DFT results

crystal	space group	case	method	result
Re2V2Ta	I4/mmm	spin-restricted	r2SCAN	V/N 14.7 Å^3/atom
CuNdCsTe3	Cmcm	-	r2SCAN+rVV10	ΔHf -1.09 eV/atom
ordered Sr4BeGe0.5Si2.5B2O14	P2	-	HSE06	computed electronic band gap 6.48 eV
AlSiCN	P3m1	-	r2SCAN	average sound velocity vm 7.67 km s⁻¹; maximum sound velocity over all directions 12.04 km s⁻¹; minimum sound velocity over all directions 6.24 km s⁻¹; longitudinal acoustic impedance of the polycrystalline aggregate 37.2 MRayl; minimum lattice thermal conductivity at 300 K (Cahill model) 1.69 W/m·K
NiWB2(100) surface	C2/m	spin-restricted	r2SCAN	specific surface energy 2.46 J/m^2
Cd2YBaLi2NaSb4	P21/m	temperature: 300	r2SCAN	lattice contribution to the c-axis thermal conductivity at 300 K from Boltzmann transport theory at the r2SCAN level 0.81 W/m·K
Fe3Rh	Pm-3n	-	PBEsol	phonon-limited resistivity along the most conductive direction at 300 K 22.47 μΩ·cm; mean spin polarisation of the phonon-limited current 46 %; abs(mean current spin polarization), e–ph scattering only 46 %; maximum spin polarization of the phonon-limited current over all directions 46 %
Ba2ZnS3	Pnma	-	r2SCAN, averaged at 300 K, over all directions	avg. mh* 1.52 m0